Within HSE06 + SOC, the interface of Ga0.5625Al0.4375N with Al0.9375In0.0625N grown on AlN(0001) is found to have an electron barrier from the first layer into the second of 0.431 eV, a calculated first layer's gap of 4.265 eV and a calculated second layer's gap of 4.974 eV.